DFT results

Crystal, Symmetry, Case, Functional, Remark, Result
VS2IBr, #2, on the lattice of NbS2IBr, DD-PBE0+SOC, -, calculated lowest direct bandgap 1.908 eV
CsRbH2S2, #6, -0.75% biaxial strain in the (100) plane, HSE06, -, calculated lowest direct bandgap 4.155 eV
Zr2Ti2BiSb, #107, -, WC, -, electronic density of states near the Fermi level (within about 0.2 eV) 0.686 states/eV per atom
Hf2MoPt, #225, -, MACE-MPA-0 (machine-learned potential), -, average volume per atom 17.8 Å3/atom
LiMgPdSn-type MnCoNiAl, -, -, RPA@PBEsol, doubtful: it includes the strain energy of another functional's geometry, ΔEf -0.38 eV/atom
Ru2Ge, #225, -, PBEsol, -, average volume per atom 15.4 Å3/atom
AuSbSe2, R-3m, -, PBEsol, -, average volume per atom 22.3 Å3/atom
MgGa2Te3Se, #1, -, SevenNet-l3i5 (machine-learned potential), -, bulk modulus K 27 GPa
Mg6In2C, #123, -, MACE-MPA-0 (machine-learned potential), -, Hill shear modulus 26.10 GPa; Young's modulus (Voigt–Reuss–Hill average) 65.77 GPa; c11 84.07 GPa; c12 34.30 GPa; c13 29.20 GPa; c33 62.82 GPa
NiCu2, #63, on the lattice of TiCu2, HSE06, -, calculated band gap 0.00 eV
K2TiF4Cl2, #12, -, PBEsol, -, bulk modulus K 19 GPa
Cs2Li2MgZnS4, #21, -, PBEsol+D3(BJ), -, ΔEf -1.51 eV/atom